Computed values

Within r2SCAN, CuPd₂Te₄ (C2/m) is found to have a reflectivity (450 nm) of 62 %, a reflectivity (550 nm) of 73 %, a reflectivity (633 nm) of 77 % and a reflectivity (650 nm) of 78 %.
Within r2SCAN, CaAs2P (P-1) is found to have a reflectivity (450 nm) of 41 %, a reflectivity (550 nm) of 39 %, a reflectivity (633 nm) of 37 % and a reflectivity (650 nm) of 37 %.
Within r²SCAN+U, CaMn₄O₈ (R-3m) is found to have a reflectivity (450 nm) of 24 %, a reflectivity (550 nm) of 17 %, a reflectivity (633 nm) of 16 % and a reflectivity (650 nm) of 17 %.
Within r2SCAN, ZrIrPdZn (F-43m) is found to have a reflectivity (450 nm) of 42 %, a reflectivity (550 nm) of 41 %, a reflectivity (633 nm) of 47 % and a reflectivity (650 nm) of 49 %.
VRu₂Pd (P4/mmm) was studied in r2SCAN, where its reflectivity (450 nm) equals 73 %, its reflectivity (550 nm) equals 73 %, its reflectivity (633 nm) equals 71 % and its reflectivity (650 nm) equals 71 %.
Within r2SCAN, La₂Ni₄CuSb₃ (P-4m2) is found to have a reflectivity (450 nm) of 40 %, a reflectivity (550 nm) of 44 %, a reflectivity (633 nm) of 46 % and a reflectivity (650 nm) of 47 %.
TiNbGa₆ (P4/mmm) was studied in r2SCAN, where its reflectivity (450 nm) equals 58 %, its reflectivity (550 nm) equals 53 %, its reflectivity (633 nm) equals 50 % and its reflectivity (650 nm) equals 50 %.
Ca₂GeN (Cmcm) was studied in r2SCAN, where its reflectivity (450 nm) equals 36 %, its reflectivity (550 nm) equals 49 %, its reflectivity (633 nm) equals 50 % and its reflectivity (650 nm) equals 50 %.
HfRh3B (Pm-3m) was studied in r2SCAN, where its reflectivity (450 nm) equals 58 %, its reflectivity (550 nm) equals 43 %, its reflectivity (633 nm) equals 43 % and its reflectivity (650 nm) equals 44 %.
Within r2SCAN, Zr₃RuGa₃Ge₂ (P-62m) is found to have a reflectivity (450 nm) of 48 %, a reflectivity (550 nm) of 48 %, a reflectivity (633 nm) of 51 % and a reflectivity (650 nm) of 53 %.
YNi6Ga4 (P-6m2) was studied in r2SCAN, where its reflectivity (450 nm) equals 42 %, its reflectivity (550 nm) equals 55 %, its reflectivity (633 nm) equals 61 % and its reflectivity (650 nm) equals 62 %.
Within r2SCAN, Sr₄AlSi₃ (Pmm2) is found to have a reflectivity (450 nm) of 40 %, a reflectivity (550 nm) of 42 %, a reflectivity (633 nm) of 38 % and a reflectivity (650 nm) of 37 %.